| Compound | Symmetry | Functional | ε$_{∞}$ (isotropic average) | Isotropically averaged refractive index n(λ → ∞) | Δn (n$_{e}$ − n$_{o}$) |
|---|---|---|---|---|---|
| lithium zinc chloride | P$\bar{4}$2m | r2SCAN+D3(BJ) | 2.639 | 1.624 | 0.008 |